First-principles data

1. Si(100)-(2×1), with one Cl on each dimer atom, then modified (Cl replaced by F: 6.8 per nm²), recoil ejection of SiF from the surface, kick along the outward normal to the group SiF as a whole, which has 3 Si-Si bonds to the surface and whose Si lies 1.51 Å below the highest atom, 1.18 nm² cell at 0 K: DFT (r2SCAN) (remark: this method missed its lab check on differences between elements' cohesive energies) frozen-atom removal energy (to take neutral SiF far away with every atom frozen) 6.23 eV